Simulation summary

| Compound | Space group | System | Theory | Remark | Surface energy [J/m^2] |
|---|---|---|---|---|---|
| NbZr2CN2(11-20) surface | P-3m1 | 9.6 Å film | HSE06 | doubtful: it includes the strain energy of another functional's geometry | 2.71 |
| Al4PdY5(110) surface | P4/mmm | 7.5 Å film | PBEsol | - | 1.32 |
| MgPtIn4 | I4/mcm | (100) surface, 10.3 Å film | MACE-MPA-0 (machine-learned potential) | - | 0.53 |
| InIr2W(110) surface | P4/mmm | 16.1 Å film | HSE12 | doubtful: it includes the strain energy of another functional's geometry | 2.43 |
| InMgLiO3(010) surface | Imm2 | 10.7 Å film | HSE06 | - | 0.91 |
| SnHfSe2Te2(100) surface | C2/m | 6.2 Å film | HSE06 | doubtful: it includes the strain energy of another functional's geometry | -0.06 |
| SrBa(10-10) surface | P-3m1 | 14.7 Å film | HSE06 | doubtful: it includes the strain energy of another functional's geometry | 0.32 |
| Al2TeSe4(100) surface | I4/m | 11.2 Å film | PBEsol | - | 0.27 |
| BiCuS2(100) surface | Fdd2 | 3.8 Å film | PBEsol | - | 0.19 |
| ZrNa2Se3(010) surface | C2/m | 12.0 Å film | mBEEF | doubtful: it includes the strain energy of another functional's geometry | 0.67 |
| FeB4 | P63/mmc | (10-10) surface, 4.9 Å film | PET-OMat-S (machine-learned potential) | - | 1.90 |
| Bi2Sr3(11-20) surface | P-3m1 | 14.1 Å film | r2SCAN+SOC | doubtful: it includes the strain energy of another functional's geometry | 0.53 |